KHf2N3 [I4/mmm]
functional: PBE
net spin moment: 0.0 Bohr magnetons per atom

RhNb3Se6 [P6322]
functional: r²SCAN
cell volume per atom: 20 Å3/atom

Li4Be2GeSi [P-6m2]
functional: isotropic Eliashberg theory in PBEsol
isotropic Eliashberg T_c: 0.0 K

ZrTe2Br2 [C2/m]
functional: r²SCAN+rVV10
net spin moment: 0.0 Bohr magnetons per atom